{"compound": "Mg(ClO2)2·6H2O", "space_group": "P42/nmc", "method": "r²SCAN+rVV10", "nearest neighbours (H–O) [Å]": 0.97, "nearest neighbours (Cl–O) [Å]": 1.58, "nearest neighbours (Mg–O) [Å]": 2.03}
{"compound": "Ni2Fe3Sn(PO4)6", "space_group": "No. 146", "method": "HSE", "calculated band gap [eV]": 0.00}
{"compound": "Pb(VO)2(PO4)2", "space_group": "No. 14", "method": "r²SCAN+U", "elastic constant (C46) [GPa]": -5.5}
{"compound": "LaNi2Al", "space_group": "No. 194", "method": "r²SCAN", "electrons per atom (filled shells, Al 3p)": 2.4, "band centre from the Fermi level (filled shells, Al 3p) [eV]": -2.79}
{"compound": "MnO2", "space_group": "I4/m", "method": "r²SCAN+U shifted to the HSE06 gap", "onset of direct absorption at 1 per μm [eV]": 3.13, "calculated onset above band gap [eV]": 0.10, "onset of direct absorption at 10 per μm [eV]": 3.72, "direct absorption at 589 nm [per μm]": 0.00, "efficiency of an ideal solar cell 0.5 μm thick by direct absorption [%]": 3.1}
{"compound": "K3YU2Te6", "space_group": "No. 12", "method": "r²SCAN+rVV10", "volume [Å³/atom]": 36.4}
{"compound": "La2Pd3GaAs4", "space_group": "No. 115", "method": "r²SCAN", "mean interband ε2 from 800 to 2500 nm": 32}
{"compound": "La3IrGa3", "space_group": "No. 12", "method": "r²SCAN", "mean Bader basin volume (La) [Å³]": 25.0, "mean Bader basin volume (Ir) [Å³]": 27.1, "mean Bader basin volume (Ga) [Å³]": 24.7}
{"compound": "Ti8GeBi2", "space_group": "No. 12", "method": "r²SCAN", "states at the Fermi level per eV per atom of its element (Ti 3d)": 0.81, "states at the Fermi level per eV per atom of its element (Ge 4s)": 0.009, "states at the Fermi level per eV per atom of its element (Ge 4p)": 0.069, "states at the Fermi level per eV per atom of its element (Bi 6s)": 0.012, "states at the Fermi level per eV per atom of its element (Bi 6p)": 0.074}
{"compound": "BaWN3", "space_group": "No. 14", "method": "r²SCAN", "calculated least direct gap with spin-orbit coupling [eV]": 1.67}
{"compound": "Mg3FeAl8Si10O36", "space_group": "No. 5", "method": "r²SCAN+U", "field gradient Vzz (Fe) [×10²¹ V/m²]": 16.4, "field gradient's asymmetry (Fe)": 0.63}
{"compound": "HoCuSi", "space_group": "No. 194", "method": "r²SCAN", "resistivity times mean free path along worst axis [×10⁻¹⁶ Ω m²]": 42.8}